Calculated properties

GGA-PBE predicts that the trigonal AlGaN2(11-20) surface (P3m1, no. 156) (film thickness 7.9 Å) has an electron affinity of 3.64 eV.
MACE-MPA-0 (machine-learned potential) predicts that a neutral silicon vacancy (site 3 of 5) in monoclinic GeN8Si5 (Pm, no. 6) (vs. pure elements, 28 atoms/cell) has a defect formation energy of 10.20 eV.
PBE+D3(BJ) predicts that rhombohedral cadmium silicon diarsenide (R3m, no. 160) has a volume of 24.9 Å³/atom.
SevenNet-0 (machine-learned potential) gives Li2In2TaNb3N8 (C222) a volume of 11.0 Å³/atom.
r²SCAN+D3(BJ) gives a nanosheet of monoclinic Bi5SbTe9 (Cm, no. 8) (2-layer slab) a calculated band gap of 0.84 eV.
GGA-PBEsol gives the tetragonal CoHfNiSi2(100) surface (I-4m2, no. 119) (film thickness 7.4 Å) (remark: doubtful: the cells may differ in a second way, such as a distortion that only some of them made, so their differences needn't come from the stated change) a surface energy of 2.59 J/m2.
GGA-PBEsol gives orthorhombic AlAsIn3P2Sb (Pmm2, no. 25) a shear modulus (Hill average) of 29.56 GPa, a Young's modulus (Hill average) of 76.25 GPa, a highest zone-centre vibration of the computed cell of 383.0 cm⁻¹, an energy of mixing from In4P2AsSb and Al4P2AsSb in the Pmm2 structure of 7.433 meV/atom, a Poisson's ratio (Hill average) of 0.290 and a Vickers hardness (empirical estimate) of 4.463 GPa.
PBE+D3(BJ) gives a nanosheet of rhombohedral BiInSe3 (R3m, no. 160) (1 layer thick) (remark: doubtful) an electron affinity of 4.57 eV.
r²SCAN+D3(BJ)-ATM+SOC gives Sb substituting for Sn in rock-salt SnP (Fm-3m) (1 in 16) (remark: doubtful: it includes the strain energy of another functional's geometry) a substitution energy of 0.33 eV.
r²SCAN+D3(BJ)-ATM gives tetragonal BaCaHfO6Sn (I-4, no. 82) a highest zone-centre vibration of the computed cell of 792.2 cm⁻¹.
GGA-PBEsol gives a (100) thin film of tin antimonide (thickness ≈ 15 Å) a lattice constant a of 3.133 Å, a lattice constant b of 5.945 Å, a mean distance to the nearest neighbour of 3.026 Å and a height between the outermost atoms of 12.04 Å.
GGA-PBEsol predicts that a neutral magnesium vacancy (site 2 of 2) in rhombohedral CdMg2S4Zn (R3m, no. 160) (32-site supercell) (remark: doubtful: the moment doesn't fit the electron count, so bands are partly filled on this k-mesh) has a net spin moment of the cell of 1.579 μB and a largest spin moment on one atom of 0.248 μB.
GGA-PBE predicts that the trigonal CoCu2(0001) surface (P-3m1, no. 164) (film thickness 19.0 Å) has a net moment of 0.53 μB/atom.
GGA-PBEsol predicts that the hexagonal Ag2CoSn2(11-20) surface (P-6m2, no. 187) (film thickness 4.4 Å) has a calculated band gap of 0.00 eV.
GGA-PBE predicts that monoclinic Pb6S3SeTe2 (C2/m, no. 12) has a volume of 30.2 Å³/atom.
PET-OMAD-S+D3(BJ) (machine-learned potential) predicts that monoclinic AlGaO3 (C2/m) has an energy of mixing from Al2O3 and Ga2O3 in the C2/m structure of -16.07 meV/atom.